Computed values

Calculations on InNaSn2 [P2_12_12_1] (temperature: 300, carriers: holes, doping: 19) with phonons at Γ and the response to a field (r2SCAN+rVV10) yield a zero-frequency dielectric constant ε(0) given to AMSET of 26.4 and an effective energy of the polar optical phonons of 11 meV.

Calculations on CdGa4As4Se [R3m] with phonons at Γ and the response to a field (r2SCAN) yield a zero-frequency dielectric constant ε(0) given to AMSET of 13.4 and an effective energy of the polar optical phonons of 30 meV.